Sc3Pd2Al3Si (P-62m), (10-10) surface, 12.2 Å film
functional: r2SCAN meta-GGA
DOS near E_F (about ±0.2 eV): 0.472 states/eV per atom

(11-20)-oriented MgLu2TiO6 surface (#148), 8.1 Å slab
functional: GGA-PBEsol
E_surf: 1.14 J/m^2